Simulation summary

- orthorhombic NaCuSe (#63): GGA-PBEsol calculated band gap 1.35 eV